D0a MoNi₃, a < b setting by RPBE + Boltzmann transport (remark: the same calculation in r2SCAN missed its lab check) → phonon-limited electrical resistivity along a at 673 K 122 μΩ-cm, ρ_ph along the b axis at 673 K 26.5 μΩ-cm, ρ_ph along the c axis at 673 K 161 μΩ-cm, phonon-limited electrical resistivity at 673 K, averaged over directions 57.5 μΩ-cm
AlB2-type B₂Nb by r2SCAN+SOC + Boltzmann transport (remark: the same calculation in r2SCAN missed its lab check) → phonon-limited electrical resistivity along a at 673 K 26.5 μΩ-cm, ρ_ph along the c axis at 673 K 25.8 μΩ-cm, phonon-limited electrical resistivity at 673 K, averaged over directions 26.3 μΩ-cm